{"formula": "In1 S1 Se3 Zn3", "sg": "P4/mmm", "xc": "r²SCAN", "formation energy [eV per atom]": -0.6}
{"formula": "wurtzite cadmium oxide", "case": "(11-20) surface plane, film 7.3 angstroms in thickness", "xc": "r²SCAN+D3(BJ)", "ionization potential [eV]": 6.1}
{"formula": "hafnium tungsten carbide Hf3W3C5", "sg": "Cm", "case": "tantalum substituting for hafnium (site 1 of 2), dopant: Ta, 11.1%", "xc": "r²SCAN", "unit cell dimension a [angstrom]": 5.466, "unit-cell parameter b [angstrom]": 9.448, "c-axis length [angstrom]": 5.475, "mean dopant-site bond length (CN = 5) [angstrom]": 2.201, "per-atom volume change ΔV/V_0 [%]": -0.701}
{"formula": "Ge1 Se1 Sn2 Te2", "sg": "P3m1", "case": "copper substituting for tin (3-fold site), substituted fraction x = 1/8", "xc": "r²SCAN", "calculated energy gap between occupied and unoccupied states [eV]": 0.000}
{"formula": "Ag1 N2 Na1 O4", "sg": "Cm", "case": "carbon substituting for nitrogen (site 2 of 2), dopant: C, 25%", "xc": "HSE06@PBE", "remark": "doubtful", "calculated maximum gap around the Fermi energy [eV]": 2.007}
{"formula": "Cs-Rb compound Cs2Rb", "sg": "Fmmm", "case": "neutral rubidium vacancy, 27-atom host supercell, Rb-rich regime", "xc": "PBEsol", "formation energy [eV]": 0.3}
{"formula": "PtSn4", "sg": "Ccce", "xc": "PBEsol", "formation energy [eV per atom]": -0.3}
{"formula": "GeSi5N8", "sg": "I-4", "case": "neutral Ge-on-Si antisite (site 2 of 2), 28-atom cell, from the pure elements", "xc": "r²SCAN", "remark": "doubtful: it includes the strain energy of another functional's geometry", "formation energy [eV]": 2.3}
{"formula": "Y2ScNbO7", "sg": "Cm", "case": "(010) surface, 14.4 Å film", "xc": "PBE", "E_surf [J/m²]": 1.2}
{"formula": "cesium selenide Cs2Se3", "sg": "Cmc2_1", "xc": "PBE0@PBE", "calculated bandgap energy [eV]": 2.3}
{"formula": "Bi3SbSeTe5", "sg": "Cm", "case": "sheet, 1 layer", "xc": "HSE06", "remark": "doubtful", "CBM depth below vacuum [eV]": 4.2}
{"formula": "Se2 Te3 Zn5", "sg": "R3m", "case": "(11-20) surface plane, film 6.3 angstroms in thickness", "xc": "PBEsol", "CBM depth below vacuum [eV]": 3.8}